DFT results

Formula	Case	Functional	Remark	Ge···S separation of the attacked centre and the leaving atom [Å]	Distance between the attacked Ge and the Br of the molecule [Å]	Internuclear distance r from the transferred H to the Br of the attacking molecule [Å]	Distance between the leaving-group sulfur and the transferring hydrogen [Å]
GeS2 glass	reaction Ge-S + HBr → Ge-Br + H-S of one molecule with one Ge-S bond, at one 2.27 Å bond picked as typical, with the attacked Ge bonded to 4 S, and the leaving S to 2 Ge at an angle of 82° to the bond, with the molecule beside it, before it reacts	r²SCAN+rVV10	a learned potential made the glass	2.26	4.10	1.49	3.48